We ran r2SCAN+rVV10 on Fm-3m RbBr(100) on top of P6$_3$/mmc MoSe$_2$(0001) and found that its work of separation is 0.232 J/m², its shortest distance across is 3.62 Å and its interface dipole is -0.234 eV.
When Pnnm OsSb$_2$(010) on top of Fd-3m Si(111) is calculated with r2SCAN+rVV10, the work of separation is 2.11 J/m², the shortest distance across is 2.54 Å and the interface dipole is -0.197 eV.
We ran r2SCAN meta-GGA on Ti6AlSn (P21/m) and found that its density is 5.17 g/cm³, its energy above competing phases is 10 meV/atom, its cohesive energy is 4.68 eV/atom and its states at Fermi level is 0.55 per eV per atom.
We ran HSE06 with r2SCAN's spin-orbit shift on Bi2Te2Se on HfNBr and found that its computed lower sheet's gap is 2.97 eV.
We ran r2SCAN+rVV10 on I-42d CuInS$_2$(110) on top of F-43m GaAs(110) and found that its work of separation is 1.43 J/m², its shortest distance across is 2.35 Å and its interface dipole is 0.114 eV.
When I4/mmm TiAl$_3$(112) on top of Fm-3m Au(110), coincidence cell 4 is calculated with r2SCAN+rVV10, the work of separation is 2.79 J/m², the shortest distance across is 2.39 Å and the contact potential is -0.773 eV.
When Mg$_2$Rh$_5$AlB$_2$ (P4/mbm) is calculated with r2SCAN meta-GGA, the volume is 12.6 Å³/atom.
When P63/mmc WS2(0001) on R-3m Bi2Te2Se(0001) is calculated with r2SCAN+rVV10 with HSE06 band edges, the valence offset (film less substrate) is -0.159 eV and the conduction offset (film less substrate) is 1.05 eV.
We ran r2SCAN+rVV10 on R-3m Ba$_3$Nb$_2$O$_8$(0001) on top of Pnma SrCO$_3$(001) and found that its work of separation is 1.08 J/m², its shortest distance across is 2.41 Å and its interface dipole is -0.380 eV.
When ZnGaAlO$_4$ (Imma) is calculated with DD-RSH-CAM with spin-orbit coupling, the computed excess of the least direct gap over the band gap by DD-RSH-CAM is 0.08 eV.
When the R-3 YI$_3$(0001)/P-3m1 CaMg$_2$Bi$_2$(0001) heterojunction is calculated with r2SCAN+rVV10 with HSE06 band edges, the valence offset (film less substrate) is -3.43 eV and the conduction offset (film less substrate) is -0.619 eV.
When a C2/m NbAs$_2$(20-1) contact on P4/nmm SmSF(001) is calculated with r2SCAN+rVV10 with HSE06 band edges (remark: this method failed a lab check: a barrier's change between two metals on one substrate; 4f levels left out), the electron barrier is 0.0129 eV and the hole barrier is 2.03 eV.
We ran r2SCAN+rVV10 with HSE06 band edges on the P-42$_1$m BaS$_3$(101)/Fd-3m Si(111) heterojunction and found that its valence offset (film less substrate) is -0.271 eV and its conduction offset (film less substrate) is 1.07 eV.
We ran HSE06 + spin-orbit coupling on Cd0.0625Mg0.9375Se/InP on Cd0.0625Mg0.9375Se(110) (remark: this method failed a lab check: barrier for electrons) and found that its electron barrier from the first layer into the second is -0.746 eV.
When the Pbca PdS$_2$(001)/Pa-3 RuS$_2$(100) heterojunction is calculated with r2SCAN+rVV10 with HSE06 band edges, the valence offset (film less substrate) is 1.01 eV and the conduction offset (film less substrate) is 0.162 eV.
When Fm-3m Al(111) on Fm-3m Li2O(111) is calculated with r2SCAN+rVV10 (remark: this method failed a lab check: work of separation), the work of separation is 0.559 J/m².